crystal	symmetry	functional	remark	formation energy from the elements [eV/atom]
Zr3S5Se	P3m1	LDA	doubtful: it includes the strain energy of another functional's geometry	-1.64
Tb2Co3Ge5	C2/c	GGA-PBE	-	-0.59
Zr$_5$TaC$_4$Si$_2$	#164	LDA	-	-0.87
Hf$_2$Zr$_3$O$_{10}$ (hafnium zirconium oxide)	#12	GGA-PBE	doubtful: it includes the strain energy of another functional's geometry	-3.43
Pb$_2$ZrSnO$_6$ (lead zirconium tin oxide)	#107	GGA-PBEsol	-	-2.04
TaAsCl	#187	PBE+D3(BJ)	-	-0.46
intermetallic Ni$_2$AuInBi	#156	SevenNet-0 (machine-learned potential)	-	-0.04
TlAs (thallium arsenide)	#221	r²SCAN	-	0.36